DFT results

amorphous Al2O3 surface bearing 7.2 OH groups per nm², C6H6 adsorbed, surface cell area 1.11 nm²
functional: r2SCAN+rVV10
remark: includes a surface proton's move; one patch of a glass that a learned potential made; the slab has a lower form
minimum C(molecule)–H(surface) distance: 2.28 Å
net Bader charge of the adsorbed molecule: 0.03 e

Cu2O(100) surface bearing 5.6 bridging OH groups per nm², representing the native oxide of copper, bis(ethylcyclopentadienyl)ruthenium adsorbed on a full inhibitor layer of bis(dimethylamino)dimethylsilane (bound by SiMe2(NMe2)2 + H* → SiC4H12N* + C2H7N; 1.4 per nm²), surface cell area 1.43 nm²
functional: r2SCAN+rVV10
minimum C(molecule)–H(surface) distance: 2.28 Å
height of the precursor Ru atom above the topmost heavy atom of the undisturbed layer: 1.1 Å
net Bader charge of the adsorbed molecule: 0.00 e

methylated amorphous SiO2 (a model of SiOCH), with 2.8 Si-CH3 and 1.4 OH per nm², 1-hexyne adsorbed, 1.45 nm² cell
functional: r2SCAN+rVV10
remark: one patch of a glass that a learned potential made; the slab may have a lower form
minimum C(molecule)–H(surface) distance: 2.15 Å
net Bader charge of the adsorbed molecule: 0.05 e